amorphous Al2Zr2O7 on GaN
functional: r2SCAN
remark: a learned potential made the glass
insulator density: 4.21 g/cm³
electronic dielectric constant of the gate insulator: 3.60

film of a-Al0.8Hf0.2O0.97N0.42 on GaN
functional: r2SCAN
remark: a learned potential made the glass
insulator density: 4.65 g/cm³
electronic dielectric constant of the gate insulator: 3.59

amorphous Al0.8Ga0.2O1.09N0.27 on GaN
functional: r2SCAN
remark: a learned potential made the glass
insulator density: 3.23 g/cm³
electronic dielectric constant of the gate insulator: 3.03

film of a-Sc0.7Si0.3O1.65 on GaN
functional: r2SCAN
remark: a learned potential made the glass
insulator density: 3.08 g/cm³
electronic dielectric constant of the gate insulator: 3.31

film of a-BeZrO3 on 4H-SiC
functional: r2SCAN
remark: a learned potential made the glass
insulator density: 4.42 g/cm³
electronic dielectric constant of the gate insulator: 3.89

film of a-Mg0.8Si0.2O0.73N0.31 on GaN
functional: r2SCAN
remark: a learned potential made the glass
insulator density: 2.82 g/cm³
electronic dielectric constant of the gate insulator: 3.20

amorphous Be0.8Zr0.2O1.2 on GaN
functional: r2SCAN
remark: a learned potential made the glass
insulator density: 3.37 g/cm³
electronic dielectric constant of the gate insulator: 3.21

film of a-Si0.6Ba0.4O1.6 on GaN
functional: r2SCAN
remark: a learned potential made the glass
insulator density: 3.67 g/cm³
electronic dielectric constant of the gate insulator: 2.57

amorphous Y0.9Mg0.1O1.45 on 4H-SiC
functional: r2SCAN
remark: a learned potential made the glass
insulator density: 4.70 g/cm³
electronic dielectric constant of the gate insulator: 3.64

film of a-Ca2Sc2O5 on 4H-SiC
functional: r2SCAN
remark: a learned potential made the glass
insulator density: 3.12 g/cm³
electronic dielectric constant of the gate insulator: 3.50

film of a-Nd0.6Hf0.4O1.7 on GaN
functional: r2SCAN
remark: a learned potential made the glass
insulator density: 7.60 g/cm³
electronic dielectric constant of the gate insulator: 4.06

film of a-B2Hf2O7 on 4H-SiC
functional: r2SCAN
remark: a learned potential made the glass
insulator density: 5.60 g/cm³
electronic dielectric constant of the gate insulator: 3.05